Calculated properties

Hf5Se8 (space group C2/m) by MACE-MPA-0 (machine-learned potential) -> formation energy -1.30 eV per atom
BaAl4O7 (space group P6_3/m) by DFT-LDA (remark: doubtful: it includes the strain energy of another functional's geometry) -> formation energy -3.46 eV per atom